Within DFT (r2SCAN), Ag solute at the fcc Ir Σ5 (001) twist grain boundary (one solute atom per 0.74 nm²) (remark: this method missed its lab check) is found to have a segregation energy at the preferred site with respect to the substitutional position in bulk Ir (negative = exothermic) of -0.88 eV.